Calculated properties

r2SCAN on HSE06 geometries run on bixbyite In2O3 (space group Ia-3), C on O's site next to Ga on In's site, charge +3, spin 1/2, on the In site with 6 O at a mean 2.19 Å, about C1 symmetry, nucleus: In with 5 O at 2.09 to 2.31 Å, 3.4 Å from the atom with the most spin (remark: probably depends on the cell's size) finished: CQ(¹¹⁵In) = 215 MHz, N↑ − N↓ in the atom's Voronoi cell = 0.011 electrons